Simulation summary

hydroxylated α-cristobalite SiO$_2$(101) (single silanols, 4.9 OH/nm²), band of the antisymmetric C-H stretch of CH3 bonded to N (the lower in wavenumber of 2 such; 2 modes per cell) at the reacting site before the step O-Hf(C5H5)(NMe2)(OH)* + H2O → O-Hf(C5H5)(OH)2* + HNMe2 (earlier: HfCp(NMe2)3 binds at O-H and loses NMe2 as HNMe2, then H2O replaces the grafted group's NMe2 with OH, releasing HNMe2), 1.6 nm² cell by r2SCAN+rVV10 → average bond length for the stretching mode 1.100 angstrom, Cartesian IFC between the bonded atoms in the bond direction 27.8 eV/Å²